Calculated properties

NaLiTaNbO6 in R3 was studied in DFT (LDA), where its formation energy equals -2.90 eV per atom.
Within DFT-PBE, TiTaNi2Si4 in #10 is found to have a formation energy of -0.42 eV per atom.
Within r2SCAN+D4, Cu4C2N3F3 in #189 (remark: doubtful: it includes the strain energy of another functional's geometry) is found to have a formation energy of 0.28 eV per atom.
Within DFT-PBE, CaAl2ZrO6 in #123 is found to have a formation energy of -2.87 eV per atom.
Within DFT-PBEsol, BaCaZr2O6 in #38 is found to have a formation energy of -3.31 eV per atom.
scandium tantalate (ScTaO4) in #115 was studied in SCAN (remark: doubtful: it includes the strain energy of another functional's geometry), where its formation energy equals -3.37 eV per atom.
Within DFT-PBE, TiInO3 in #161 (remark: doubtful: it includes the strain energy of another functional's geometry) is found to have a formation energy of -2.11 eV per atom.
Within DFT-PBE, Hf2ZrSnO8 in Pmm2 (remark: doubtful: it includes the strain energy of another functional's geometry) is found to have a formation energy of -2.95 eV per atom.
Within DFT-PBE, LiCaAlP2 in #47 is found to have a formation energy of -0.27 eV per atom.
Within DFT-PBEsol, YGe2NbO8 in #82 is found to have a formation energy of -2.43 eV per atom.
TaSnTe4 in #10 was studied in r2SCAN+rVV10 (remark: doubtful: it includes the strain energy of another functional's geometry), where its formation energy equals -0.26 eV per atom.
Within DFT-PBEsol, AuCuO in #67 (remark: doubtful) is found to have a formation energy of -0.16 eV per atom.
SnGeTe2 in #123 was studied in PET-MAD-S 1.6 (machine-learned potential), where its formation energy equals -0.12 eV per atom.
ScAl2B3N6 in #187 was studied in r2SCAN+D3(BJ), where its formation energy equals -0.17 eV per atom.
Hf4TiCN4 in #160 was studied in DFT-PBE, where its formation energy equals -1.60 eV per atom.
Within DFT-PBE, TiSi2C2Sn in #156 (remark: doubtful: it includes the strain energy of another functional's geometry) is found to have a formation energy of 0.12 eV per atom.